Calculations on GeHfSi3Ti3 [Pm, No. 6] ((010) biaxial strain, ε = +1.2%) with PET-OMAD-S (machine-learned potential) yield a ΔE vs. the undeformed cell of 3.258 meV/atom and an average in-plane stress (tensile positive) of 2.788 GPa.